First-principles data

According to SevenNet-0 (machine-learned potential), TaNbW6S12Se4 in Imm2, No. 44 (remark: doubtful: it includes the strain energy of another functional's geometry) has an energy of mixing from NbW3S6Se2 and TaW3S6Se2 in the P-6m2 structure of -0.346 meV/atom.